Calculated properties

HSE06+D3 predicts that a sheet of In3Ga3SSe5 in Cm (2 layers) has a calculated minimum direct band gap of 2.146 eV.

r2SCAN gives Ti2HfCN2 in P-3m1 a N(E) within ~0.4 eV of E_F of 0.329 states/eV per atom.

PBEsol gives Sr₂Pt₂InSn₃ (010) in Cm, no. 8 (d_slab = 4.4 Å) (remark: doubtful) a N(E) within ~0.2 eV of E_F of 0.502 states/eV per atom.

HSE06 predicts that the (001) surface of CeRuSn in C2/m (19.2 Å film) has a calculated bandgap energy of 0.00 eV.

LDA gives a nitrogen dopant on an oxygen site (next to 2 Li and 1 Ta) in LiTaO₃ in Cmcm, no. 63 (1-in-18 replacement) (remark: doubtful: it includes the strain energy of another functional's geometry) an energy of substitution of 5.29 eV.

HSE12s gives the (100) surface of SrZn2Ge2 in P4/nmm (6.5 Å film) a workfunction of 4.07 eV.

rev-vdW-DF2 gives a tungsten dopant on a hafnium site in ScHfPt₄In₂ in P-6m2, no. 187 (1-in-4 replacement) a N(E) within ~0.4 eV of E_F of 0.507 states/eV per atom.

r2SCAN+D3(BJ)-ATM predicts that Zr2V2CuAg3Ga8 in Fmm2 (remark: doubtful: it includes the strain energy of another functional's geometry) has a formation energy per atom of -0.15 eV atom⁻¹.